Computed values

cobalt palladium copper oxide Co<sub>2</sub>PdCuO [#123] by LDA+U (remark: doubtful: it includes the strain energy of another functional's geometry) => mixing energy relative to Pd<sub>3</sub>CuO and Co<sub>3</sub>CuO in the Pm-3m structure -51.52 meV atom⁻¹